First-principles data

Q: What does RPBE on rescaled r2SCAN geometries give for O trapped at a vacancy of Hf in HfB2 in P6/mmm (remark: not checked against measurements)?
A: The base-10 logarithm of the number of vacancies per host atom needed to bind half of the oxygen atoms at 100 °C is -26.1, the base-10 logarithm of the number of vacancies per host atom needed to bind half of the oxygen atoms at 400 °C is -15.0 and the base-10 logarithm of the number of vacancies per host atom needed to bind half of the oxygen atoms at 800 °C is -9.9.

Task: estimate the r2SCAN+rVV10 on rescaled r2SCAN geometries result for oxygen trapped by the silicon vacancy in tantalum disilicide in P6_222 (remark: not checked against measurements).
Answer: base-10 logarithm of the number of vacancies per host atom needed to bind half of the oxygen atoms at 100 °C -23.7, base-10 logarithm of the number of vacancies per host atom needed to bind half of the oxygen atoms at 400 °C -13.3 and base-10 logarithm of the number of vacancies per host atom needed to bind half of the oxygen atoms at 800 °C -8.5